Simulation summary

At the r²SCAN+rVV10 level, an adsorbed palladium cluster of 2 atoms on clean TiN(100) (most stable cluster geometry obtained, surface reaction not included) (remark: this method missed its lab check) shows an Eb = (E_slab + n E_atom − E_cluster/slab)/n of 3.16 eV.

At the rev-vdW-DF2 level, an adsorbed platinum cluster of 5 atoms on clean GaN(10-10) (most stable cluster geometry obtained, surface reaction not included) (remark: the same calculation in r2SCAN+rVV10 missed its lab check; a larger cell may hold a lower, longer shape; the program warned about an electronic state) shows an Eb = (E_slab + n E_atom − E_cluster/slab)/n of 4.80 eV.

At the rev-vdW-DF2 level, 2-atom Nb cluster on H-passivated Si(111) with one H per surface Si atom (minimum-energy geometry found, adsorbate–surface reaction allowed) (remark: the same calculation in r2SCAN+rVV10 missed its lab check; it reacts with the surface, and a lower structure may well be missing; the program warned about an electronic state) shows an Eb = (E_slab + n E_atom − E_cluster/slab)/n of 4.86 eV.

At the HSE06+D3(BJ)//r²SCAN+rVV10 level, a 4-atom Mo nanocluster on the hydroxylated α-Al2O3(0001) surface carrying 15.3 bridging OH per nm² (most stable cluster geometry obtained, surface reaction not included) (remark: the same calculation in r2SCAN+rVV10 missed its lab check) shows an Eb = (E_slab + n E_atom − E_cluster/slab)/n of 2.37 eV and an energy required to break up into separate 2- and 2-atom clusters on the surface of 1.47 eV.

At the rev-vdW-DF2 level, Ni4 on S-deficient monolayer MoS2 (freestanding, one S vacancy per 16 top S sites) (most stable cluster geometry obtained, surface reaction not included) (remark: the same calculation in r2SCAN+rVV10 missed its lab check; the program warned about an electronic state) shows an Eb = (E_slab + n E_atom − E_cluster/slab)/n of 3.83 eV.

According to r²SCAN+rVV10, Co_6 cluster on the clean m-HfO2(-111) surface (most stable cluster geometry obtained, surface reaction not included) (remark: this method missed its lab check) has an Eb = (E_slab + n E_atom − E_cluster/slab)/n of 3.29 eV, an energy required to break up into separate 4- and 2-atom clusters on the surface of 2.00 eV and an energy required to break up into separate 3- and 3-atom clusters on the surface of 1.86 eV.

According to PBEsol, Sn_6 on α-cristobalite SiO2(101) with 4.9 F/nm² (most stable cluster geometry obtained, surface reaction not included) (remark: the same calculation in r2SCAN+rVV10 missed its lab check; the program warned about an electronic state) has an Eb = (E_slab + n E_atom − E_cluster/slab)/n of 2.92 eV.